Simulation summary

V3S2Te4 (space group P3m1), FM spin arrangement by r²SCAN+rVV10 => calculated band gap 0.00 eV
LuSb2O4Cl (space group P4/mmm) by HSE06 hybrid DFT => calculated band gap 1.69 eV
YPd2Al3 (space group P6/mmm), on the lattice of UPd2Al3 by r²SCAN-L => calculated band gap 0.00 eV
LuKO2 (space group R-3m) by HSE06 hybrid DFT => calculated band gap 5.56 eV
AgAlGeO4 (space group I-4), I-4 order with 33% unlike pairs by DFT-LDA => calculated band gap 0.89 eV
ZrNbO4 (space group R-3m), +2% uniaxial strain along [0001], other dimensions held by WC => calculated band gap 0.00 eV
La2Ni3MnSi4 (space group P-4m2) by MS-B86bl => calculated band gap 0.00 eV
Sb2CrO2S3 (space group I4/mmm), magnetic moments reversed on every other (110) plane by HISS => calculated band gap 0.00 eV